Computed values

When a two-dimensional (2D) nanosheet of BiSb3SeTe5 (in-plane uniaxial ε = +1%, ⊥ shortest lattice translation) is calculated with PBEsol, the directionally averaged hole effective mass (harmonic mean) is 0.461 m_0, the energy difference ΔE with respect to the unstrained lattice is 0.547 meV/atom and the in-plane uniaxial stress (+ tensile, − compressive) is 0.566 N/m.
We ran r2SCAN on AlIn5P4Sb2 (No. 25) and found that its directionally averaged hole effective mass (harmonic mean) is 0.135 m_0.
We ran GFN1-xTB (tight binding) on hexagonal boron nitride (-3.6% strain applied along the [1-100] axis) (remark: doubtful) and found that its directionally averaged hole effective mass (harmonic mean) is 1.227 m_0.
We ran r2SCAN on Lu2CaO4 (No. 227) (remark: doubtful) and found that its directionally averaged hole effective mass (harmonic mean) is 1.768 m_0.
When ordered Hg0.5Zn0.5O (No. 166) (-0.8% (10-10) biaxial strain) is calculated with r2SCAN (remark: doubtful: a label or description may not fit the structure that was computed), the directionally averaged hole effective mass (harmonic mean) is 1.185 m_0, the energy difference ΔE with respect to the unstrained lattice is 0.670 meV/atom and the average in-plane normal stress (+ tensile, − compressive) is -1.162 GPa.
When Cs2GeCl2At2 (I4/mmm) (on the lattice of Cs2SnCl2At2) is calculated with TASK, the directionally averaged hole effective mass (harmonic mean) is 0.930 m_0.
When SnHf2In4O12 (No. 1) is calculated with PBEsol (remark: doubtful), the directionally averaged hole effective mass (harmonic mean) is 2.611 m_0.
When PdCaO3 (No. 186) is calculated with PBEsol, the directionally averaged hole effective mass (harmonic mean) is 1.998 m_0.
When GaIn2Sc2N5 (No. 166) is calculated with PBEsol (remark: doubtful), the directionally averaged hole effective mass (harmonic mean) is 0.650 m_0.
When BaGe3S4 (No. 65) is calculated with r2SCAN, the directionally averaged hole effective mass (harmonic mean) is 0.448 m_0, the G_VRH is 32.50 GPa, the E_Hill is 82.38 GPa, the νH is 0.267 and the longitudinal acoustic velocity (polycrystalline average) is 4.857 km/s.
When C6H12N2PdS4 (No. 2) (-2% (100) biaxial strain) is calculated with r2SCAN+rVV10, the directionally averaged hole effective mass (harmonic mean) is 2.405 m_0, the energy difference ΔE with respect to the unstrained lattice is 0.625 meV/atom and the average in-plane normal stress (+ tensile, − compressive) is -0.426 GPa.
We ran SOGGA11 on AgRbCs4O2Se (No. 123) (remark: doubtful) and found that its directionally averaged hole effective mass (harmonic mean) is 2.783 m_0.
We ran MVS on Al3Ga5Te3Se5 (No. 156) and found that its directionally averaged hole effective mass (harmonic mean) is 0.343 m_0.
When ZnCdMg2O4 (No. 156) (+2.4% (0001) biaxial strain) is calculated with optPBE-vdW, the directionally averaged hole effective mass (harmonic mean) is 1.030 m_0, the energy difference ΔE with respect to the unstrained lattice is 6.847 meV/atom and the average in-plane normal stress (+ tensile, − compressive) is 3.342 GPa.
We ran PBEsol on Ta2Mg2O7 (No. 12) (-1% strain applied along the [100] axis) and found that its directionally averaged hole effective mass (harmonic mean) is 1.605 m_0, its median optical excitation energy is 8.391 eV, its energy difference ΔE with respect to the unstrained lattice is 0.644 meV/atom and its uniaxial stress σ (positive in tension) is -1.499 GPa.
We ran TM on Au2Se (No. 224) and found that its directionally averaged hole effective mass (harmonic mean) is 0.613 m_0.